| Crystal | System | Theory | Remark | Result |
|---|---|---|---|---|
| Ge–O bond-breaking reaction between HF and Ge(OH)3-OH with participation of H3O⁺ under aqueous conditions | 1 M pre-complexed etchant, +3 explicit H2O, associative route | ωB97M-V/C-PCM//B3LYP-D4 | this method missed its lab check; in ωB97M-V/SMD it lies below a neighboring minimum, so is no barrier from that side | Gibbs free energy of the second transition state (H transfer) relative to the separated reactants at 25 °C 11.3 kJ mol⁻¹ |
| a-Al2O3 on bixbyite-type In2O3(001) | In atom (bonded to 5 O at 2.08 to 2.25 Å; 2.5 Å from the defect's centre; 0.7 Å into the bixbyite In2O3 from the interface) at an O vacancy with added 2 F (charge 0; 0.8 Å into the amorphous Al2O3 from the interface) in a stack | PBEsol ΔSCF on HSE06 geometries | atoms' shifts narrowly missed their lab check; one small model of the interface; includes a wider rearrangement of the stack | core-level In 3d binding-energy shift (relative to the mean line inside the bixbyite In2O3 without the defect) 0.46 eV; initial-state part of the In 3d shift (relative to the mean line inside the bixbyite In2O3 without the defect) 0.35 eV; final-state (screening) part of the In 3d shift (relative to the mean line inside the bixbyite In2O3 without the defect) 0.11 eV |